Task: estimate the DD-RSH-CAM result for gold at an interstitial site in BiSbTe3 in P2/m (atomically ordered alloy).
Answer: shortest Au–Te bond length, q = +1 2.62 Å